Simulation summary

compound; system; theory; remark; result
gas-phase protolysis Rh(MeCp)(chd) + CH3OH → Rh(CH3O)(chd) + MeCpH; MeCpH: 1-methylcyclopentadiene, chd: 1,3-cyclohexadiene; r2SCAN-D4//ωB97X-D3(BJ); "the same calculation in ωB97M-V missed its lab check on activation energies; the saddle lies below the separated products"; activation enthalpy at 298 K (from separated reactants, singlet path) 102.9 kJ/mol
gas-phase protolysis Rh(C2H4)2(acac) + HBr → Rh(C2H4)2Br + Hacac; Hacac: acetylacetone (enol), acac: acetylacetonate; ωB97M-V//ωB97X-D3(BJ); "this method missed its lab check on activation energies; the saddle lies below the separated products"; activation enthalpy at 298 K (from separated reactants, singlet path) 12.3 kJ/mol
the gas-phase oxidative addition IrCl(CO)2 + CH3OH → IrH(CH3O)Cl(CO)2; -; PBE0-D3(BJ)//ωB97X-D3(BJ); the same calculation in ωB97M-V missed its lab check on activation energies; activation enthalpy at 298 K (from separated reactants, singlet path) 33.3 kJ/mol
gas-phase protolysis Ru(acac)3 + HCl → Ru(acac)2Cl + Hacac; Hacac: acetylacetone (enol), acac: acetylacetonate; PW6B95-D3(BJ)//ωB97X-D3(BJ); the same calculation in ωB97M-V missed its lab check on activation energies; activation enthalpy at 298 K (from separated reactants, doublet path) 74.0 kJ/mol
the gas-phase silylation ZnCl2 + Si2Cl6 → Zn(SiCl3)Cl + SiCl4; -; ωB97M-V//ωB97X-D3(BJ); not checked against measurements; activation enthalpy at 298 K (from separated reactants, singlet path) 147.8 kJ/mol
gas-phase protolysis Ru(Me-amd)2(CO)2 + CH3CH(CH3)OH → Ru(CH3CH(CH3)O)(Me-amd)(CO)2 + HMe-amd; HMe-amd: N,N'-dimethylacetamidine, Me-amd: N,N'-dimethylacetamidinate; ωB97M-V//ωB97X-D3(BJ); "this method missed its lab check on activation energies; the saddle lies below the separated products"; activation enthalpy at 298 K (from separated reactants, singlet path) 25.4 kJ/mol
gas-phase reaction of Ru(CH2CHCH2)2 with CH3CH2I giving the oxidative-addition product Ru(CH2CHCH2)2(C2H5)I; -; PBE0-D3(BJ)//ωB97X-D3(BJ); "the same calculation in ωB97M-V missed its lab check on activation energies; part of the path wasn't followed, so the barrier may be higher; backside and radical paths weren't searched"; activation enthalpy at 298 K (from separated reactants, singlet path) -48.7 kJ/mol
the gas-phase silylation YCp3 + SiH4 → Y(SiH3)Cp2 + CpH; -; ωB97M-V//ωB97X-D3(BJ); "not checked against measurements; the saddle lies below the separated products"; activation enthalpy at 298 K (from separated reactants, singlet path) 131.7 kJ/mol